Computed values

GaCd<sub>2</sub>AgS<sub>2</sub>Se<sub>2</sub> in Cm, #8 / HSE06 hybrid DFT / cell length a 15.17 Å / unit-cell parameter b 4.085 Å / c 7.312 Å / crystallographic density D<sub>x</sub> 5.107 g/cc / ⟨d<sub>NN</sub>⟩ 2.450 Å / angle between the a and c axes of the conventional cell 116.4 degrees
C<sub>8</sub>O<sub>4</sub>Te<sub>2</sub> in Pnnm, #58, +1% biaxial strain in the (001) plane / r2SCAN+D3(BJ) (remark: without LO-TO splitting) / highest Γ-point phonon frequency 1829 cm^-1
Al<sub>5</sub>CoTi<sub>2</sub> in C2/m, #12 / HSE06 hybrid DFT / cell volume per atom 15 Å^3/atom
Ba2Au4CuGe3 in P-4m2 / PET-MAD-S 1.6 (machine-learned potential) / G<sub>Hill</sub> 28.00 GPa / Young's modulus (Voigt–Reuss–Hill average) 74.26 GPa / single-crystal elastic constant C11 115.8 GPa / single-crystal elastic constant C12 34.90 GPa / single-crystal elastic constant C13 59.44 GPa / single-crystal elastic constant C33 101.4 GPa
monoclinic C12H8AgN5O3 in C2, pressurized to 4.5 GPa / SOGGA11 / electron effective mass m* 2.24 m0
Ag<sub>3</sub>Ir<sub>6</sub>Ru in P3m1, #156 / DFT (PBEsol) / electronic density of states near the Fermi level (within about 0.2 eV) 0.842 states/eV per atom
Na3Ag3Zn2NiO6 in P31m / r2SCAN meta-GGA (remark: doubtful: the average over energy may be far from the value at the Fermi level itself, and can even change the other way) / electronic density of states near the Fermi level (within about 0.4 eV) 0.238 states/eV per atom
Sc2V3Rh in R-3m / PBEsol+DMFT / highest long-lived on-site d-electron moment in the paramagnetic (PM) phase 0.541 μB / max. d-shell μ<sub>inst</sub> 2.020 μB / quasiparticle mass enhancement 1.319
Cl in Cmce, #64, at 6 GPa / PET-OMAD-S+D3(BJ) (machine-learned potential) / min. optical phonon freq. at Γ (imag. as negative) 47.39 cm^-1
ordered Hg<sub>0.75</sub>Zn<sub>0.25</sub>Te in Amm2, #38 / HSE06 hybrid DFT (remark: doubtful: it includes the strain energy of another functional's geometry) / energy relative to the I-42m ordering 6.783 meV/atom
Pt<sub>6</sub>TiAg in P4/mmm, #123 / PET-MAD-S 1.6 (machine-learned potential) / cell volume per atom 15 Å^3/atom
Heusler MnNi2Sb in Fm-3m, +2% uniaxial strain along [001], other dimensions held / DFT-LDA / electronic density of states near the Fermi level (within about 0.2 eV) 0.566 states/eV per atom / Fermi-surface average of v<sub>F</sub> 4.314 10⁵ m/s / spin polarization near the Fermi level -12.16 % / highest spin magnetic moment among all atomic sites 3.814 μB
CdAgCsSe<sub>2</sub> in I-4m2, #119 / HSE06 hybrid DFT / cell volume per atom 30 Å^3/atom
ZnHg<sub>2</sub>Cd<sub>3</sub>Te<sub>6</sub> in Cm, #8 / r2SCAN meta-GGA / E<sub>form</sub> -0.4 eV per atom
C<sub>4</sub>H<sub>3</sub>FeO<sub>4</sub>P in Cc, #9 / AK13 / computed smallest valence-to-conduction band gap at the same k-point 3.543 eV
GaRu<sub>2</sub>V in P4<sub>2</sub>/mmc, #131 / DFT (PBEsol) / cell volume per atom 13 Å^3/atom
MgCdHg4Zn2Te8 in Cm / HSE06 hybrid DFT / computed band gap 0.7 eV
Y5CoAu4 in P4/mmm / DFT (PBEsol) / net magnetization 0.1 μ_B/atom
BiPt<sub>6</sub>Cr in P4/mmm, #123 / rSCAN / net magnetization 0.5 μ_B/atom
In<sub>6</sub>Se<sub>5</sub> in C2/m, #12 / DFT (PBEsol) / cell volume per atom 26 Å^3/atom
LiAlSn2O6 in Pmm2 / DFT (PBEsol) / computed band gap 0.0 eV
PtSi2O4 in P21/c / CAM-B3LYP / photon energy at which the absorption coefficient reaches 10 μm⁻¹ 5.736 eV / R at 589 nm 11.24 % / refractive index at a wavelength of 589 nm 2.009 / Im(ñ) at 589 nm 0.000 / refractive index at a wavelength of 193 nm 2.356 / Im(ñ) at 193 nm 0.156
A15 SnV<sub>3</sub> in Pm-3n, #223, -2.4% uniaxial strain along [111] / r2SCAN meta-GGA / electronic density of states near the Fermi level (within about 0.2 eV) 1.364 states/eV per atom / strain energy 1.473 meV/atom / stress along the uniaxial loading direction (positive for tension) -1.151 GPa
NiTi<sub>3</sub> in I4/mmm, #139 / DFT (PBEsol) / cell volume per atom 15 Å^3/atom